DFT results

Np<sub>2</sub>Pt<sub>3</sub>Si<sub>4</sub> (Cmcm) by PBEsol → maximum atomic magnetic moment μ<sub>max</sub> 3.52 μ_B, spontaneous magnetization 0.00 T, abs(P(E<sub>F</sub>)) 0.0 %
CoAlSe<sub>2</sub> (I-42d) by r2SCAN → maximum atomic magnetic moment μ<sub>max</sub> 1.81 μ_B, spontaneous magnetization 0.00 T